{"formula": "TaWMo2", "sg": "P4/mmm", "xc": "DFT (LDA)", "DOS near EF (about ±0.2 eV) [states/eV per atom]": 0.477, "average vF [10⁵ m/s]": 7.106}
{"formula": "Ta2ReS5Se", "sg": "Cm, No. 8", "case": "two-dimensional structure, thickness of 2 layers", "xc": "r²SCAN+D3(BJ)", "DOS near EF (about ±0.2 eV) [states/eV per atom]": 0.381}
{"formula": "Ti5CrRh4", "sg": "P4/mmm", "case": "(110) surface, 4.2 Å film", "xc": "HSE12", "remark": "doubtful", "DOS near EF (about ±0.2 eV) [states/eV per atom]": 0.676}
{"formula": "ZrTi2V2N5", "sg": "I4/mmm, No. 139", "xc": "vdW-DF-cx", "DOS near EF (about ±0.2 eV) [states/eV per atom]": 0.570}
{"formula": "V4CrMn3", "sg": "P4/mmm", "case": "(110) surface, 10.1 Å film", "xc": "DFT-r2SCAN", "DOS near EF (about ±0.2 eV) [states/eV per atom]": 0.879}
{"formula": "Pd3In", "sg": "P63/mmc, No. 194", "case": "(0001) surface plane, film 15.9 angstroms in thickness", "xc": "DFT-HSE06", "remark": "doubtful", "DOS near EF (about ±0.2 eV) [states/eV per atom]": 0.276}
{"formula": "In3Sb2", "sg": "P-3m1, No. 164", "xc": "r²SCAN+SOC", "DOS near EF (about ±0.2 eV) [states/eV per atom]": 0.340}
{"formula": "Mn2As", "case": "(110) surface slab, around 8 angstroms thick, outermost manganese swapped out for copper", "xc": "HISS", "DOS near EF (about ±0.2 eV) [states/eV per atom]": 0.170, "spin polarization near the Fermi level [%]": 71.43, "largest single-site spin moment (m_max) [μ_B]": 4.157}
{"formula": "Pt2Au", "sg": "I4/mmm, No. 139", "case": "(100) surface plane, film 4.2 angstroms in thickness", "xc": "DFT-r2SCAN", "DOS near EF (about ±0.2 eV) [states/eV per atom]": 1.498}
{"formula": "Ti2NbRu6Al3", "sg": "P-3m1, No. 164", "case": "(10-10) surface plane, film 3.7 angstroms in thickness", "xc": "DFT-PBEsol", "DOS near EF (about ±0.2 eV) [states/eV per atom]": 1.012}
{"formula": "Ni3Sn2", "sg": "R-3m", "case": "(10-11) surface, 17.6 Å film", "xc": "HISS", "DOS near EF (about ±0.2 eV) [states/eV per atom]": 0.423}
{"formula": "Rb2TcBr2I4", "sg": "C2/m, No. 12", "xc": "DFT-r2SCAN", "DOS near EF (about ±0.2 eV) [states/eV per atom]": 1.353}
{"formula": "Zr3NbBi", "sg": "C2/m, No. 12", "xc": "DFT-PBEsol", "DOS near EF (about ±0.2 eV) [states/eV per atom]": 0.952, "G_VRH [GPa]": 43.66, "Young's modulus E in the Hill approximation [GPa]": 115.2, "ν_VRH": 0.319, "longitudinal wave velocity of the polycrystalline aggregate [km/s]": 4.344, "transverse sound velocity vt of the polycrystalline aggregate [km/s]": 2.241}
{"formula": "Ti5Ru", "sg": "P63/mmc, No. 194", "case": "(10-10) surface plane, film 14.1 angstroms in thickness", "xc": "DFT-HSE06", "DOS near EF (about ±0.2 eV) [states/eV per atom]": 0.944}
{"formula": "YbPdZn", "case": "(001) film, about 8 Å thick, with Y for the outermost Yb", "xc": "DFT-PBEsol", "remark": "doubtful", "DOS near EF (about ±0.2 eV) [states/eV per atom]": 1.355}
{"formula": "MgMnPd6", "sg": "I4mm, No. 107", "case": "(100) surface plane, film 7.8 angstroms in thickness", "xc": "DFT-r2SCAN", "DOS near EF (about ±0.2 eV) [states/eV per atom]": 0.739, "spin polarization near the Fermi level [%]": -12.93, "largest single-site spin moment (m_max) [μ_B]": 4.249}